First-principles data

Q: What does DFT-HSE06 give for KCrV2O7 in P2/c?
A: The calculated band gap E_g is 3.16 eV.

Task: estimate the r2SCAN+rVV10 result for orthorhombic GdCrB4 in Pbam, orthorhombic (remark: the magnetic order is undecided).
Answer: net spin moment 0.00 μB/atom

Q: What does r2SCAN+rVV10 give for Hg5TeSe4 in P3m1?
A: The volumetric mass density is 7.97 g/cm³, the formation energy with respect to competing phases is 34 meV atom⁻¹, the cohesive energy E_c is 1.90 eV/atom and the density of states at the Fermi level is 0.03 per eV per atom.

Q: What does DFT-r2SCAN give for Ca3Pd4P4 in Immm?
A: The enthalpy of formation is -0.98 eV/atom.

Task: estimate the r2SCAN+U result for MoP3O9 in Cc.
Answer: calculated band gap E_g 4.53 eV

Q: What does DFT-r2SCAN give for the (100) face of CsCl-type TiZn?
A: The surface formation energy is 2.20 J/m2.

Q: What does DFT-r2SCAN give for the (310) face of tetragonal Y2Ru in I4/mcm, tetragonal?
A: The work function φ is 2.88 eV.

Task: estimate the DFT-r2SCAN result for tetragonal YFe2Ge2 in I4/mmm, tetragonal.
Answer: K_0 113 GPa

Task: estimate the DFT-r2SCAN result for the (01-12) face of trigonal TiMnFe4 in P-3m1, trigonal.
Answer: surface formation energy 2.17 J/m2

Q: What does r2SCAN with independent particles and HSE06's gap, where absorption reaches 1 per μm give for orthorhombic CaAl2Se2S2 in Cccm, orthorhombic (gap: HSE06, wavelength: 589, thickness: 500) (remark: by direct transitions alone, 0.38 eV above the indirect gap)?
A: The absorption onset (α = 1 μm⁻¹) is 4.69 eV.

Q: What does DFT-r2SCAN give for the (001) face of tetragonal ZrMoN in P4/nmm, tetragonal?
A: The work function φ is 2.80 eV.

Task: estimate the DFT-r2SCAN result for the (100) surface of MgHgTe2 in I-42d.
Answer: surface formation energy 0.27 J/m2